{"formula": "orthorhombic ordered In0.5Ga0.25Al0.25As", "sg": "No. 25", "xc": "DFT-PBE", "unit-cell parameter a [Å]": 4.206, "b lattice parameter [Å]": 4.214, "length of lattice vector c [Å]": 11.94}
{"formula": "trigonal Ga2InN3", "sg": "No. 164", "case": "neutral F at an interstitial site, 24 atoms per supercell, pure elements as reference", "xc": "SevenNet-0+D3(BJ) (machine-learned potential)", "formation energy E_f [eV]": 0.3}